amorphous In-Ga-Zn-O (In:Ga:Zn = 4:1:1), In atom (bonded to 6 O; 3.80 Å from the defect) at an O vacancy with one H 2.9 Å away (charge -1; as H on metal; the missing O was bonded to 3 In and 1 Zn; the metals nearest to the vacant site are In at 1.9 Å, In at 2.1 Å, Zn at 2.2 Å, In at 2.2 Å and In at 3.6 Å) | r2SCAN (remark: not checked against measurements; a learned potential made the glass; it may ionize in a larger cell; metals trap two of the electrons, and in HSE06 such forms are almost never as stable as charge +1; without the cell's charged background, about 0.2 eV higher per unit of positive charge; with the core hole its sign may differ) | initial-state In 1s binding-energy shift (relative to its element's mean in the defect-free film) -0.40 eV | initial-state In 1s binding-energy shift (relative to the same atom without the defect) -0.54 eV
amorphous In-Ga oxide (In:Ga = 2:1), In atom (neighbours O at 2.11, 2.12, 2.14 and 2.36 Å; H at 1.78 Å; nearest metal Ga at 3.04 Å; 1.78 Å from the defect) at interstitial H (charge -1; as H on metal; nearest metals In at 1.8 Å, In at 2.0 Å, Ga at 2.4 Å, Ga at 3.3 Å and Ga at 3.6 Å) | r2SCAN (remark: not checked against measurements; a learned potential made the glass; usually not the lowest form at this charge; without the cell's charged background, about 0.2 eV higher per unit of positive charge; with the core hole its sign may differ) | initial-state In 1s binding-energy shift (relative to its element's mean in the defect-free film) 0.18 eV | initial-state In 1s binding-energy shift (relative to the same atom without the defect) -0.34 eV
amorphous ternary oxide containing indium and gallium in a mole ratio of 3 to 1, In atom (bonded to 4 O; 3.04 Å from the defect) at interstitial H (charge +1; as a hydroxyl; nearest metals In at 2.4 Å, In at 2.6 Å, Ga at 2.8 Å, In at 2.8 Å and In at 3.0 Å) | r2SCAN (remark: not checked against measurements; a learned potential made the glass; includes a lasting rearrangement of the glass; without the cell's charged background, about 0.2 eV higher per unit of positive charge; with the core hole its sign may differ) | initial-state In 1s binding-energy shift (relative to its element's mean in the defect-free film) 0.33 eV | initial-state In 1s binding-energy shift (relative to the same atom without the defect) 0.08 eV
amorphous ternary oxide containing indium and zinc in a mole ratio of 1 to 1, In atom (bonded to 5 O and 1 H; to 6 O without the defect; 2.01 Å from the defect) at an O vacancy holding two H (charge +2; as one H on metal and a hydroxyl; the missing O was bonded to 2 In and 2 Zn; nearest metals Zn at 1.9 Å, In at 2.1 Å, Zn at 2.6 Å, In at 3.0 Å and In at 3.6 Å) | r2SCAN (remark: not checked against measurements; a learned potential made the glass; without the cell's charged background, about 0.2 eV higher per unit of positive charge; with the core hole its sign may differ) | initial-state In 1s binding-energy shift (relative to its element's mean in the defect-free film) 0.47 eV | initial-state In 1s binding-energy shift (relative to the same atom without the defect) 0.54 eV
a-In₂O₃, In atom (with a share of the trapped electrons; neighbours O at 2.14, 2.17 and 2.18 Å; H at 2.08 Å; nearest metal In at 2.85 Å; 1.69 Å from the defect) at an O vacancy holding one H (charge -1; as H on metal; the missing O was bonded to 3 In; nearest metals In at 1.7 Å, In at 1.9 Å, In at 2.2 Å, In at 3.3 Å and In at 3.7 Å) | r2SCAN (remark: not checked against measurements; a learned potential made the glass; the structure isn't a minimum in HSE06; it may ionize in a larger cell; metals trap two of the electrons, and in HSE06 such forms are almost never as stable as charge +1; without the cell's charged background, about 0.2 eV higher per unit of positive charge; with the core hole its sign may differ) | initial-state In 1s binding-energy shift (relative to its element's mean in the defect-free film) 0.39 eV | initial-state In 1s binding-energy shift (relative to the same atom without the defect) 0.54 eV
amorphous In-Ga-Zn oxide (In:Ga:Zn = 10:1:1), In atom (with a share of the trapped electrons; neighbours O at 2.14, 2.15, 2.17 and 2.30 Å; nearest metal In at 3.00 Å; 1.72 Å from the defect) at an O vacancy (charge 0; the missing O was bonded to 4 In; nearest metals In at 1.7 Å, In at 2.0 Å, In at 2.5 Å, In at 2.9 Å and Zn at 3.7 Å) | r2SCAN (remark: not checked against measurements; a learned potential made the glass; with the core hole its sign may differ) | initial-state In 1s binding-energy shift (relative to its element's mean in the defect-free film) 0.40 eV | initial-state In 1s binding-energy shift (relative to the same atom without the defect) 0.40 eV
amorphous In-Ga-Zn oxide (In:Ga:Zn = 1:4:1), In atom (bonded to 5 O; 3.84 Å from the defect) at an O vacancy (charge 0; the missing O was bonded to 3 Ga; nearest metals Ga at 1.4 Å, Ga at 1.7 Å, Ga at 2.4 Å, Ga at 3.5 Å and In at 3.6 Å) | r2SCAN (remark: not checked against measurements; a learned potential made the glass; with the core hole its sign may differ) | initial-state In 1s binding-energy shift (relative to its element's mean in the defect-free film) -0.07 eV | initial-state In 1s binding-energy shift (relative to the same atom without the defect) -0.11 eV
amorphous In-Ga-Zn-O (In:Ga:Zn = 3:2:1), In atom (bonded to 5 O; to 6 O without the defect; 3.81 Å from the defect) at interstitial H (charge -1; as a hydroxyl; nearest metals Ga at 2.3 Å, Zn at 2.6 Å, In at 2.7 Å, Ga at 2.7 Å and Ga at 3.0 Å) | r2SCAN (remark: not checked against measurements; a learned potential made the glass; it may ionize in a larger cell; metals trap two of the electrons, and in HSE06 such forms are almost never as stable as charge +1; without the cell's charged background, about 0.2 eV higher per unit of positive charge; with the core hole its sign may differ) | initial-state In 1s binding-energy shift (relative to its element's mean in the defect-free film) 0.10 eV | initial-state In 1s binding-energy shift (relative to the same atom without the defect) 0.19 eV
amorphous ternary oxide containing indium and zinc in a mole ratio of 2 to 1, In atom (bonded to 5 O; 3.95 Å from the defect) at interstitial H (charge -1; as H on metal; nearest metals Zn at 1.7 Å, In at 2.1 Å, In at 2.2 Å, In at 3.0 Å and In at 3.0 Å) | r2SCAN (remark: not checked against measurements; a learned potential made the glass; usually not the lowest form at this charge; without the cell's charged background, about 0.2 eV higher per unit of positive charge; with the core hole its sign may differ) | initial-state In 1s binding-energy shift (relative to its element's mean in the defect-free film) -0.07 eV | initial-state In 1s binding-energy shift (relative to the same atom without the defect) -0.04 eV
amorphous In-Ga-Zn-O (In:Ga:Zn = 5:1:6), In atom (bonded to 6 O; 2.52 Å from the defect) at interstitial H (charge -1; as a hydroxyl; nearest metals Zn at 2.2 Å, Zn at 2.4 Å, In at 2.5 Å, Zn at 2.7 Å and In at 2.7 Å) | r2SCAN (remark: not checked against measurements; a learned potential made the glass; it may ionize in a larger cell; metals trap two of the electrons, and in HSE06 such forms are almost never as stable as charge +1; without the cell's charged background, about 0.2 eV higher per unit of positive charge; with the core hole its sign may differ) | initial-state In 1s binding-energy shift (relative to its element's mean in the defect-free film) -0.33 eV | initial-state In 1s binding-energy shift (relative to the same atom without the defect) 0.25 eV
amorphous In-Ga-Zn oxide (In:Ga:Zn = 2:1:3), In atom (bonded to 5 O; 3.90 Å from the defect) at interstitial H (charge +1; as a hydroxyl; nearest metals Ga at 2.5 Å, In at 2.5 Å, Ga at 2.8 Å, Zn at 2.9 Å and In at 2.9 Å) | r2SCAN (remark: not checked against measurements; a learned potential made the glass; without the cell's charged background, about 0.2 eV higher per unit of positive charge; with the core hole its sign may differ) | initial-state In 1s binding-energy shift (relative to its element's mean in the defect-free film) 0.23 eV | initial-state In 1s binding-energy shift (relative to the same atom without the defect) -0.01 eV
amorphous In-Ga-Zn oxide (In:Ga:Zn = 3:1:1), In atom (neighbours O at 2.09, 2.26, 2.27, 2.29, 2.31 and 2.34 Å; nearest metal Ga at 3.08 Å; 3.84 Å from the defect) at an O vacancy (charge +2; the missing O was bonded to 2 In and 1 Ga; nearest metals Ga at 1.8 Å, In at 2.0 Å, In at 2.5 Å, In at 3.4 Å and Zn at 3.5 Å) | r2SCAN (remark: not checked against measurements; a learned potential made the glass; includes a lasting rearrangement of the glass; without the cell's charged background, about 0.2 eV higher per unit of positive charge; with the core hole its sign may differ) | initial-state In 1s binding-energy shift (relative to its element's mean in the defect-free film) 0.92 eV | initial-state In 1s binding-energy shift (relative to the same atom without the defect) 0.47 eV